DFT results

Zn2SSe [Cm, #8]
functional: DFT (r2SCAN)
a-axis lattice constant: 6.765 Å
b-axis length: 3.905 Å
length of lattice vector c: 19.32 Å

Sr3CaS4 [P4/mmm, #123], phosphorus atom occupying a sulfur lattice site (next to 6 Sr), sublattice concentration 1/16
functional: DFT (r2SCAN)
a-axis lattice constant: 4.229 Å
length of lattice vector c: 11.96 Å
avg. dopant–NN distance (6 neighbors): 3.040 Å
relative change in volume per atom: 0.703 %